1. elementary step cyclo[C(CH2CH3)CH2CH2CH2CHCH]* → cyclo[C(CH2CH3)CH2CH2CHCHCH]* + H* on the Ru(10-15) surface: RPBE//rev-vdW-DF2 (remark: not checked against measurements) Δ_rE for separately adsorbed species -0.34 eV